1. CuMg$_{2}$AlS$_{4}$ (I$\bar{4}$2m): r2SCAN magnetic moment per atom 0.0 μB per atom
2. Bi4SeS2 (R-3m): rev-vdW-DF2 magnetic moment per atom 0.0 μB per atom
3. Sr$_{4}$Cu$_{2}$O$_{7}$ (P2$_{1}$/c): r2SCAN magnetic moment per atom 0.0 μB per atom
4. Sc$_{3}$InSe$_{6}$ (R3): r²SCAN0 magnetic moment per atom 0.0 μB per atom
5. Ag2Sn2Te3 (P21/c): r²SCAN+rVV10 magnetic moment per atom 0.0 μB per atom
6. Na2MnSnS4 (C2): r²SCAN+rVV10 magnetic moment per atom 0.0 μB per atom
7. LiMgInO$_{3}$ (Imm2): r²SCAN+rVV10 magnetic moment per atom 0.0 μB per atom
8. AgMgGaTe$_{3}$ (Cc): r2SCAN magnetic moment per atom 0.0 μB per atom
9. MgTeO4 (Pbcn): r2SCAN magnetic moment per atom 0.0 μB per atom
10. germanium(IV) selenide (GeSe$_{2}$) (Fdd2): HSE06+D3 magnetic moment per atom 0.0 μB per atom
11. rhombohedral dibismuth triselenide: optB86b-vdW magnetic moment per atom 0.0 μB per atom
12. Co2(CO3)(OH)2 (P21/c): r²SCAN+U magnetic moment per atom 0.0 μB per atom